Simulation summary

2H-MoTe2 (P63/mmc) with a substitutional As_Te density of 5.4×10²⁰ cm⁻³ (2.08% of the Te sublattice) (bulk layered host at its undoped r2SCAN+rVV10 lattice constants, regularly spaced neutral dopants, without spin-orbit effects) was studied in TASK on r2SCAN+rVV10 geometries (remark: not checked against measurements; the sampled k-points may miss some valleys), where its Fermi level below the valence band edge equals 0.091 eV and its Fermi level below the conduction band edge equals 1.070 eV.
Within LAK on r2SCAN geometries, 4H-SiC (P63mc) with a substitutional B concentration of 1.0×10²¹/cm³ (2.08% of Si lattice sites) (neutral dopant in a periodic supercell, hexagonal site with 4 C neighbors, undoped r2SCAN lattice parameters, 3m site symmetry, without SOC) (remark: not checked against measurements; another form is close in energy, and other methods may prefer it) is found to have a Fermi level below the valence band edge of 0.159 eV and a Fermi level below the conduction band edge of 3.136 eV.
Within DFT (r2SCAN), crystalline GaAs (F-43m) containing 6.25 Cd_Ga impurities per hundred Ga sites (1.4×10²¹ cm⁻³) (regularly spaced neutral dopants, constrained to the pristine r2SCAN cell, no SO coupling) (remark: not checked against measurements) is found to have a Fermi level below the valence band edge (undoped host with as many holes in jellium) of 0.346 eV.
2H-MoSe2 (P63/mmc) with a substitutional Ta_Mo density of 5.0×10²⁰ cm⁻³ (3.12% of the Mo sublattice) (bulk layered host at its undoped r2SCAN+rVV10 lattice constants, regularly spaced neutral dopants, without spin-orbit effects) was studied in LAK on r2SCAN+rVV10 geometries (remark: not checked against measurements; the sampled k-points may miss some valleys), where its Fermi level below the valence band edge equals 0.212 eV and its Fermi level below the conduction band edge equals 1.244 eV.
Within DFT (r2SCAN), 3C-SiC:B (F-43m, [B] = 1.5×10²¹ cm⁻³, 3.12% of C sites) (regularly spaced neutral dopants, constrained to the pristine r2SCAN cell, no SO coupling) (remark: not checked against measurements) is found to have a Fermi level below the valence band edge (undoped host with as many holes in rigid bands) of 0.159 eV and a density of states at the Fermi level (undoped host with as many holes in rigid bands) of 1.3e+22 per eV per cm³.
Within TASK on r2SCAN geometries, F-43m SiGe containing 3.7×10²⁰ cm⁻³ of Al_Ge defects (1.56% of Ge sites) (chemically ordered alloy, periodic neutral impurities, r2SCAN lattice of the undoped host, spin-orbit coupling neglected) (remark: not checked against measurements) is found to have a Fermi level below the valence band edge (undoped host with as many holes in rigid bands) of 0.213 eV and a density of states at the Fermi level (undoped host with as many holes in rigid bands) of 2.7e+21 per eV per cm³.
2H-WS2 (P63/mmc) with Nb on 3.12% of the W sites (5.7×10²⁰ cm⁻³) (bulk layered crystal, periodic array of neutral dopants, at the undoped r2SCAN+rVV10 lattice, no spin-orbit coupling) was studied in TASK on r2SCAN+rVV10 geometries (remark: not checked against measurements), where its Fermi level below the valence band edge (undoped host with as many holes in jellium) equals 0.371 eV.
Within TASK on r2SCAN geometries, Si3Ge:In (P-4m2, 4.17% of Si sites, [In] = 1.5×10²¹ cm⁻³) (ordered alloy, periodic array of neutral dopants, site beside 2 Si and 2 Ge, at the undoped r2SCAN lattice, site symmetry mm2, no spin-orbit coupling) (remark: not checked against measurements; another form is close in energy, and other methods may prefer it) is found to have a Fermi level below the valence band edge (undoped host with as many holes in jellium) of 0.478 eV.
cubic SiC (3C, F-43m) doped with 4.5×10²⁰ cm⁻³ Al (0.926% of the Si sites) (regularly spaced neutral dopants, constrained to the pristine r2SCAN cell, no SO coupling) was studied in DFT (r2SCAN) (remark: not checked against measurements), where its Fermi level below the valence band edge (undoped host with as many holes in rigid bands) equals 0.066 eV and its density of states at the Fermi level (undoped host with as many holes in rigid bands) equals 9.5e+21 per eV per cm³.
Within TASK on r2SCAN geometries, heavily doped Si (Fd-3m) with Ga substituting for 1.85% of the host atoms (9.2×10²⁰ cm⁻³) (regularly spaced neutral dopants, constrained to the pristine r2SCAN cell, no SO coupling) (remark: not checked against measurements) is found to have a Fermi level below the valence band edge of 0.324 eV and a Fermi level below the conduction band edge of 1.239 eV.
Si3Ge:Ga (P-4m2, 12.5% of Ge sites, [Ga] = 1.5×10²¹ cm⁻³) (chemically ordered alloy, periodic neutral impurities, r2SCAN lattice of the undoped host, spin-orbit coupling neglected) was studied in HSE06 on r2SCAN geometries (remark: not checked against measurements), where its Fermi level below the valence band edge (undoped host with as many holes in jellium) equals 0.434 eV.
Within DFT (r2SCAN), the P6₃mc phase of GaN with 2.08% of its gallium atoms replaced by beryllium (9.2×10²⁰ cm⁻³) (regularly spaced neutral dopants, constrained to the pristine r2SCAN cell, no SO coupling) (remark: not checked against measurements) is found to have a Fermi level below the valence band edge (undoped host with as many holes in rigid bands) of 0.133 eV and a density of states at the Fermi level (undoped host with as many holes in rigid bands) of 1.1e+22 per eV per cm³.
Within r2SCAN on r2SCAN+rVV10 geometries, 2H-WS2 (P63/mmc) with a substitutional Ta_W density of 5.7×10²⁰ cm⁻³ (3.12% of the W sublattice) (bulk layered host at its undoped r2SCAN+rVV10 lattice constants, regularly spaced neutral dopants, without spin-orbit effects) (remark: not checked against measurements) is found to have a Fermi level below the valence band edge (undoped host with as many holes in rigid bands) of 0.357 eV and a density of states at the Fermi level (undoped host with as many holes in rigid bands) of 2.6e+21 per eV per cm³.
2H-WS2 (P63/mmc) with a substitutional Nb_W density of 7.7×10²⁰ cm⁻³ (4.17% of the W sublattice) (bulk layered host at its undoped r2SCAN+rVV10 lattice constants, regularly spaced neutral dopants, without spin-orbit effects) was studied in HSE06 on r2SCAN+rVV10 geometries (remark: not checked against measurements), where its Fermi level below the valence band edge (undoped host with as many holes in jellium) equals 0.469 eV.
F-43m GaAs containing 6.9×10²⁰ cm⁻³ of Ge_As defects (3.12% of As sites) (regularly spaced neutral dopants, constrained to the pristine r2SCAN cell, no SO coupling) was studied in HSE06 on r2SCAN geometries (remark: not checked against measurements), where its Fermi level below the valence band edge equals 0.219 eV and its Fermi level below the conduction band edge equals 1.453 eV.
Within LAK on r2SCAN geometries, F-43m InAs containing 2.8×10²⁰ cm⁻³ of Si_As defects (1.56% of As sites) (neutral dopants in a periodic supercell, lattice constants fixed at the undoped r2SCAN+rVV10 values, without SOC) (remark: not checked against measurements) is found to have a Fermi level below the valence band edge (undoped host with as many holes in jellium) of 0.111 eV.
InP (F-43m) with Cd on 3.12% of the In sites (6.1×10²⁰ cm⁻³) (periodic array of neutral dopants, at the undoped r2SCAN+rVV10 lattice, no spin-orbit coupling) was studied in HSE06 on r2SCAN geometries (remark: not checked against measurements), where its Fermi level below the valence band edge equals 0.178 eV and its Fermi level below the conduction band edge equals 1.536 eV.
F-43m InP containing 3.1×10²⁰ cm⁻³ of Mg_In defects (1.56% of In sites) (neutral dopants in a periodic supercell, lattice constants fixed at the undoped r2SCAN+rVV10 values, without SOC) was studied in DFT (r2SCAN) (remark: not checked against measurements), where its Fermi level below the valence band edge equals 0.109 eV and its Fermi level below the conduction band edge equals 1.204 eV.
hexagonal 2H-WSe2 (P63/mmc) with W sites 2% occupied by V (3.2×10²⁰ dopants/cm³) (bulk layered host at its undoped r2SCAN+rVV10 lattice constants, regularly spaced neutral dopants, without spin-orbit effects) was studied in r2SCAN on r2SCAN+rVV10 geometries (remark: not checked against measurements; the sampled k-points may miss some valleys), where its Fermi level below the valence band edge (undoped host with as many holes in jellium) equals 0.199 eV.
Within TASK on r2SCAN geometries, F-43m InAs containing 2.8×10²⁰ cm⁻³ of Be_In defects (1.56% of In sites) (neutral dopants in a periodic supercell, lattice constants fixed at the undoped r2SCAN+rVV10 values, without SOC) (remark: not checked against measurements) is found to have a Fermi level below the valence band edge (undoped host with as many holes in rigid bands) of 0.119 eV and a density of states at the Fermi level (undoped host with as many holes in rigid bands) of 3.6e+21 per eV per cm³.
Si (Fd-3m) with In on 0.463% of the Si sites (2.3×10²⁰ cm⁻³) (periodic array of neutral dopants, at the undoped r2SCAN lattice, no spin-orbit coupling) was studied in LAK on r2SCAN geometries (remark: not checked against measurements), where its Fermi level below the valence band edge (undoped host with as many holes in rigid bands) equals 0.117 eV and its density of states at the Fermi level (undoped host with as many holes in rigid bands) equals 3e+21 per eV per cm³.
Within DFT (r2SCAN), F-43m InP containing 3.1×10²⁰ cm⁻³ of C_P defects (1.56% of P sites) (neutral dopants in a periodic supercell, lattice constants fixed at the undoped r2SCAN+rVV10 values, without SOC) (remark: not checked against measurements) is found to have a Fermi level below the valence band edge (undoped host with as many holes in rigid bands) of 0.112 eV and a density of states at the Fermi level (undoped host with as many holes in rigid bands) of 4.2e+21 per eV per cm³.
F-43m GaAs containing 3.4×10²⁰ cm⁻³ of Ge_As defects (1.56% of As sites) (regularly spaced neutral dopants, constrained to the pristine r2SCAN cell, no SO coupling) was studied in TASK on r2SCAN geometries (remark: not checked against measurements), where its Fermi level below the valence band edge (undoped host with as many holes in jellium) equals 0.151 eV.
the P6₃mc phase of GaN with 1.39% of its gallium atoms replaced by magnesium (6.1×10²⁰ cm⁻³) (regularly spaced neutral dopants, constrained to the pristine r2SCAN cell, no SO coupling) was studied in DFT (r2SCAN) (remark: not checked against measurements), where its Fermi level below the valence band edge (undoped host with as many holes in jellium) equals 0.103 eV.